First-principles data

compound & space group & case & method & remark & result & lab value \\
\hline
PbVO₂ & R3̄m, rhombohedral & uniaxial strain ε = +1% along [11̄00] & CHGNet 0.3.0 (machine-learned potential) & - & lowest Γ-point phonon frequency excluding acoustic modes (imaginary reported as negative) -43.89 cm^-1 & - \\
CuInSiS4 & I-4 & - & PET-OMAD-S+D3(BJ) (machine-learned potential) & - & formation energy per atom -0.67 eV per atom & - \\
RhTi₂C & P6₃/mmc, hexagonal & - & r²SCAN & - & phonon-limited basal-plane resistivity at 300 K 12.25 micro-ohm cm; c-axis ρ_e-ph at 300 K 27.24 micro-ohm cm; total EPC strength λ 0.244; electronic mean free path ℓ at 300 K 10.13 nm & - \\
tin disulfide & Fd3̄m, cubic & uniaxial strain ε = -2.4% along [001] & CHGNet 0.3.0 (machine-learned potential) & - & mean atomic volume 24.7 Å3/atom & - \\
TiNbSi2 & Pmc21 & - & r²SCAN & - & cell parameter a 3.686 angstrom; b 5.020 angstrom; lattice constant c 6.501 angstrom; mass density 5.437 g cm⁻³; average nearest-neighbor distance ⟨d_NN⟩ 2.485 angstrom & - \\
RuY₂Si & P4/mmm, tetragonal & keeping the Y₂RuAl lattice & HSE06 & - & theoretical E_g 0.00 eV & - \\
BaPtZn3 & I4mm & - & HSE06 & - & DOS near E_F (about ±0.2 eV) 0.415 states/eV per atom & - \\
ordered In₀.₅Al₀.₅Se & R3m, rhombohedral & - & LDA & - & lowest Γ-point phonon frequency excluding acoustic modes (imaginary reported as negative) 47.32 cm^-1 & - \\
Fr2S3 & Cmc21 & - & LDA+SOC & doubtful: it includes the strain energy of another functional's geometry & formation energy per atom -0.88 eV per atom & - \\
CuPd₂Mg & P4/mmm, tetragonal & - & PBEsol & - & DOS near E_F (about ±0.2 eV) 0.216 states/eV per atom; avg. Fermi velocity v_F 7.719 10⁵ m/s & - \\
CuNa₄RbO₂Se & P4/mmm, tetragonal & - & MACE-MPA-0 (machine-learned potential) & without LO-TO splitting & highest Γ-point phonon frequency 631 cm^-1 & - \\
ordered Cd₀.₂Zn₀.₈Se₀.₈Te₀.₂ & R3m, rhombohedral & +0.8% isotropic strain within the (112̄0) plane & M08-HX & - & theoretical E_g 3.08 eV & - \\
AgHgSbO4 & I-4 & - & HSE06 & doubtful & theoretical minimum direct band gap 1.051 eV & - \\
GaZn₂NaO₄ & I4̄2m, tetragonal & +2% isotropic strain within the (110) plane & HSE12 & - & theoretical minimum direct band gap 3.793 eV & - \\
gallium(III) selenide & R3̄c, rhombohedral & - & HSE06 & - & theoretical E_g 0.00 eV & Ga2Se3 (phase not stated): band gap 2.0 eV \\
Pd4CuIn & P3m1 & - & PBEsol & - & mass density 11.03 g cm⁻³; average nearest-neighbor distance ⟨d_NN⟩ 2.686 angstrom; cell parameter a 2.842 angstrom; lattice constant c 13.00 angstrom; average nearest-neighbor distance at the 12-coordinate Pd site 2.785 angstrom & - \\